{"compound": "amorphous In-Ga oxide (In:Ga = 2:1)", "system": "O atom (of a hydroxyl; neighbours In at 2.12 Å (which has 6 O), In at 2.17 Å (6 O), In at 2.34 Å (6 O); H at 0.998 Å; 1.0 Å from the defect) at interstitial H (charge +1; as a hydroxyl; nearest metals In at 2.4 Å, In at 2.4 Å, In at 2.7 Å, Ga at 2.7 Å and Ga at 2.9 Å)", "method": "r2SCAN with a full core hole", "remark": "such values missed their lab check; a learned potential made the glass", "shift of the onset of the O K-edge absorption (relative to the same atom without the defect) [eV]": 2.06, "shift of the centroid of the O K-edge absorption (relative to the same atom without the defect) [eV]": 1.11}
{"compound": "In-Ga-Zn oxide (amorphous, 2:1:1 metal atomic ratio)", "system": "O atom (neighbours Zn at 1.89 Å (which has 3 O), Zn at 1.99 Å (4 O), In at 2.16 Å (4 O), In at 2.28 Å (6 O); 2.69 Å from the defect) at an O vacancy (charge 0; the missing O was bonded to 2 In and 2 Zn; nearest metals Zn at 1.6 Å, In at 1.9 Å, In at 2.2 Å, Zn at 2.4 Å and In at 3.5 Å)", "method": "r2SCAN with half a core hole", "remark": "such values missed their lab check; a learned potential made the glass", "shift of the onset of the O K-edge absorption (relative to the same atom without the defect) [eV]": -0.90, "shift of the centroid of the O K-edge absorption (relative to the same atom without the defect) [eV]": -0.27}
{"compound": "In-Ga-Zn oxide (amorphous, 1:3:6 metal atomic ratio)", "system": "O atom (of a hydroxyl; neighbours Zn at 2.02 Å (which has 4 O), Zn at 2.08 Å (4 O), In at 2.46 Å (5 O); H at 0.989 Å; 0.99 Å from the defect) at interstitial H (charge +1; as a hydroxyl; nearest metals Zn at 2.2 Å, Zn at 2.4 Å, Ga at 2.4 Å, In at 2.7 Å and Zn at 2.8 Å)", "method": "LAK with a full core hole on r2SCAN geometries", "remark": "such values missed their lab check; a learned potential made the glass", "shift of the onset of the O K-edge absorption (relative to the same atom without the defect) [eV]": 1.54, "shift of the centroid of the O K-edge absorption (relative to the same atom without the defect) [eV]": 0.90}
{"compound": "amorphous In-Zn oxide (In:Zn = 1:3)", "system": "O atom (neighbours In at 2.16 Å (which has 5 O), In at 2.21 Å (5 O), In at 2.32 Å (5 O), Zn at 2.48 Å (5 O); 1.65 Å from the defect) at an O vacancy (charge +2; the missing O was bonded to 3 In and 1 Zn; nearest metals In at 2.0 Å, Zn at 2.3 Å, In at 2.4 Å, In at 2.7 Å and In at 3.5 Å)", "method": "r2SCAN with a full core hole", "remark": "such values missed their lab check; a learned potential made the glass; includes a lasting rearrangement of the glass", "shift of the onset of the O K-edge absorption (relative to the same atom without the defect) [eV]": -0.54, "shift of the centroid of the O K-edge absorption (relative to the same atom without the defect) [eV]": -1.03}
{"compound": "gallium zinc oxide (amorphous, 1 Ga per 2 Zn)", "system": "O atom (neighbours Ga at 1.88 Å (which has 5 O), Zn at 1.97 Å (4 O), Zn at 1.98 Å (3 O), Zn at 1.98 Å (3 O); 2.61 Å from the defect) at an O vacancy (charge 0; the missing O was bonded to 1 Ga and 2 Zn; nearest metals Ga at 1.5 Å, Zn at 1.5 Å, Zn at 2.1 Å, Ga at 3.2 Å and Zn at 3.4 Å)", "method": "r2SCAN with half a core hole", "remark": "such values missed their lab check; a learned potential made the glass", "shift of the onset of the O K-edge absorption (relative to the same atom without the defect) [eV]": -1.38, "shift of the centroid of the O K-edge absorption (relative to the same atom without the defect) [eV]": -0.05}
{"compound": "gallium zinc oxide (amorphous, 5 Ga per 1 Zn)", "system": "O atom (neighbours Ga at 1.91 Å (which has 4 O), Ga at 1.93 Å (4 O), Ga at 2.00 Å (4 O); 2.1 Å from the defect) at an O vacancy (charge +2; the missing O was bonded to 3 Ga; nearest metals Ga at 1.9 Å, Ga at 2.8 Å, Ga at 2.9 Å, Ga at 3.1 Å and Ga at 3.6 Å)", "method": "LAK with a full core hole on r2SCAN geometries", "remark": "such values missed their lab check; a learned potential made the glass; includes a lasting rearrangement of the glass", "shift of the onset of the O K-edge absorption (relative to the same atom without the defect) [eV]": 1.07, "shift of the centroid of the O K-edge absorption (relative to the same atom without the defect) [eV]": -0.05}
{"compound": "indium zinc oxide (amorphous, 2 In per 1 Zn)", "system": "O atom (of a hydroxyl; neighbours In at 2.13 Å (which has 5 O), Zn at 2.25 Å (4 O), In at 2.28 Å (6 O); H at 1.018 Å; 1.02 Å from the defect) at interstitial H (charge +1; as a hydroxyl; nearest metals In at 2.5 Å, In at 2.6 Å, Zn at 2.7 Å, In at 2.8 Å and Zn at 2.9 Å)", "method": "LAK with a full core hole on r2SCAN geometries", "remark": "such values missed their lab check; a learned potential made the glass", "shift of the onset of the O K-edge absorption (relative to the same atom without the defect) [eV]": 1.97, "shift of the centroid of the O K-edge absorption (relative to the same atom without the defect) [eV]": 1.26}
{"compound": "low-density a-InGaZnO₄ (ρ = 5.24 g/cm³)", "system": "O atom (neighbours Ga at 1.82 Å (which has 4 O), Ga at 1.91 Å (4 O), Ga at 1.92 Å (4 O); 1.84 Å from the defect) at an O vacancy (charge +2; the missing O was bonded to 1 In and 2 Ga; nearest metals Ga at 1.9 Å, Ga at 2.2 Å, In at 2.7 Å, Ga at 3.2 Å and Zn at 3.5 Å)", "method": "LAK with a full core hole on r2SCAN geometries", "remark": "such values missed their lab check; a learned potential made the glass", "shift of the onset of the O K-edge absorption (relative to the same atom without the defect) [eV]": -0.46, "shift of the centroid of the O K-edge absorption (relative to the same atom without the defect) [eV]": 0.24}